We ran M06-SX on RbCaBr3 (Pm-3m) and found that its calculated lowest direct band-gap energy E_dir is 5.689 eV.
When RuPt3 (I4/mmm) is calculated with r2SCAN, the density of electronic states g(E) within roughly 0.2 eV on either side of the Fermi level is 1.253 states/eV per atom, the average electron speed at the Fermi level is 3.771 10⁵ m/s, the orientationally averaged unscreened plasma frequency is 6.402 eV, the Drude plasma frequency for light polarized in the basal plane is 7.112 eV, the c-axis Drude plasma frequency is 4.670 eV and the ρ0λ averaged over transport directions is 5.958 10⁻¹⁶ Ω m².
When TiAlN2 (I4_1/amd) is calculated with SG4, the density of electronic states g(E) within roughly 0.2 eV on either side of the Fermi level is 0.282 states/eV per atom.
We ran HSE06+BSE on MgCN2 (P6_3/mmc) (pressurized to 1.5 GPa) and found that its binding energy of the lowest zero-momentum exciton is 1.195 eV and its BSE refractive index at 589 nm is 1.896.